Simulation summary

PET-MAD-S 1.6 (machine-learned potential) predicts that InLaNa₂Se₄ (space group P2/m, monoclinic) has an incompressibility of 39 GPa. PET-MAD-S 1.6 (machine-learned potential) gives Pb₅S₂SeTe₂ (space group R3̄m, rhombohedral) an incompressibility of 47 GPa. EAM (force field) gives ZrAgAl (space group Imma) an incompressibility of 120 GPa. PET-OMat-S (machine-learned potential) gives MgLi₂SiTe₄ (space group I4̄, tetragonal) an incompressibility of 26 GPa.